With r²SCAN, we obtain for orthorhombic Mo<sub>14</sub>VZr (Cmmm) a mean Bader basin volume (Zr) of 12.9 Å³, a mean Bader basin volume (V) of 11.5 Å³ and a mean Bader basin volume (Mo) of 16.3 Å³.

Calculations on monoclinic Pt<sub>5</sub>Ba<sub>12</sub>As (C2/m) with r2SCAN+rVV10 yield a mean Bader basin volume (Ba) of 46.5 Å³, a mean Bader basin volume (Pt) of 44.1 Å³ and a mean Bader basin volume (As) of 45.5 Å³.

With r²SCAN, we obtain for monoclinic Sn<sub>3</sub>Ir<sub>2</sub> (C2/c) a mean Bader basin volume (Ir) of 23.1 Å³ and a mean Bader basin volume (Sn) of 20.9 Å³.

With r²SCAN, we obtain for MnZnGa (Cmcm) a mean Bader basin volume (Mn) of 12.9 Å³, a mean Bader basin volume (Zn) of 14.3 Å³ and a mean Bader basin volume (Ga) of 16.3 Å³.

Calculations on CdIn2TiO6 (R3) with r²SCAN yield a mean Bader basin volume (Cd) of 14.4 Å³, a mean Bader basin volume (In) of 11.9 Å³, a mean Bader basin volume (Ti) of 7.1 Å³ and a mean Bader basin volume (O) of 13.0 Å³.

Calculations on trigonal GaAu<sub>2</sub>NiO<sub>4</sub> (P-3m1) with r2SCAN+U yield a mean Bader basin volume (Ni) of 8.0 Å³, a mean Bader basin volume (Au) of 18.4 Å³, a mean Bader basin volume (Ga) of 7.0 Å³ and a mean Bader basin volume (O) of 10.6 Å³.

With r²SCAN, we obtain for tetragonal Al<sub>2</sub>Ni<sub>4</sub>TiHf (P4/mmm) a mean Bader basin volume (Hf) of 12.8 Å³, a mean Bader basin volume (Ti) of 9.4 Å³, a mean Bader basin volume (Ni) of 16.7 Å³ and a mean Bader basin volume (Al) of 8.1 Å³.

With r²SCAN, we obtain for monoclinic Au<sub>11</sub>NiSr (C2/m) a mean Bader basin volume (Sr) of 17.7 Å³, a mean Bader basin volume (Ni) of 11.6 Å³ and a mean Bader basin volume (Au) of 19.5 Å³.